r2SCAN predicts that Cu4PtO5 in P2/m, monoclinic (evaluated at temperature T = 300 K) has a cubic forces at classical thermal displacements percent of harmonic of 16 and a four phonon percent of heat carrying phonons scattering of 8.

r²SCAN+U predicts that Bi2CoMnO6 in C2/c, monoclinic (evaluated at temperature T = 300 K) has a cubic forces at classical thermal displacements percent of harmonic of 15, a four phonon percent of heat carrying phonons scattering of 11 and a tunnelling percent of conductivity of 20.